DFT results

| compound | theory | remark | result |
|---|---|---|---|
| amorphous 56.8SiO₂-29.5CaO-7.4B₂O₃-6.2Y₂O₃ (mol%) | r²SCAN with HSE06's shift | a learned potential made the glass | calculated optical band gap (Tauc) 6.51 eV; real part of the refractive index at 633 nm 1.632 |
| amorphous 97.4SiO₂-2.6K₂O (mol%) | r²SCAN with HSE06's shift | a learned potential made the glass | calculated optical band gap (Tauc) 7.82 eV; real part of the refractive index at 633 nm 1.452 |
| amorphous Si₁₂B₁₀C₄₆H₃₂ (2.359 g/cm3) | r2SCAN meta-GGA | a learned potential made the glass | ε(0) 8.38 |
| amorphous Ge₄₀Si₁₃Te₃₆Se₁₁ | r²SCAN with HSE06's shift | a learned potential made the glass | real part of the refractive index at 1550 nm 4.079 |